DFT results

When La3CoSiS7 [P63] is calculated with r2SCAN shifted to the HSE06 gap, the refractive index at 589 nm (across c) is 2.68 and the refractive index at 589 nm (along c) is 2.65.
When Sr2ZrMoO6 [P21/c] is calculated with r2SCAN+U shifted to the HSE06 gap, the refractive index at 589 nm (at 45° from a) is 1.85, the refractive index at 589 nm (nearly perpendicular to the ab plane) is 1.98 and the refractive index at 589 nm (at 45° from b) is 2.31.
When C14H11ClF3N [P-1] is calculated with r2SCAN+rVV10 shifted to the HSE06 gap, the refractive index at 589 nm (at 44° from c) is 1.56, the refractive index at 589 nm (at 24° from b) is 1.88 and the refractive index at 589 nm (at 44° from a) is 2.41.
We ran r2SCAN+rVV10 shifted to the HSE06 gap on ordered Rb0.5K0.5Cl3 [P2/m] and found that its refractive index at 589 nm (at 35° from c) is 1.61, its refractive index at 589 nm (at 20° from b) is 1.61 and its refractive index at 589 nm (at 42° from a) is 2.75.
When silver iodate [Pbca] is calculated with r2SCAN+rVV10 shifted to the HSE06 gap, the refractive index at 589 nm (along a) is 2.14, the refractive index at 589 nm (along b) is 2.24 and the refractive index at 589 nm (along c) is 2.18.
When Li4BaB2N4 [P-1] is calculated with r2SCAN shifted to the HSE06 gap, the refractive index at 589 nm (at 43° from c) is 1.96, the refractive index at 589 nm (at 47° from b) is 2.08 and the refractive index at 589 nm (at 43° from b) is 2.09.
When Cs3K(NO3)2 [P-3m1] is calculated with r2SCAN shifted to the HSE06 gap, the refractive index at 589 nm (across c) is 1.68 and the refractive index at 589 nm (along c) is 1.59.
We ran r2SCAN+rVV10 shifted to the HSE06 gap on Cs2HfCl5F [I4mm] and found that its refractive index at 589 nm (across c) is 1.74 and its refractive index at 589 nm (along c) is 1.70.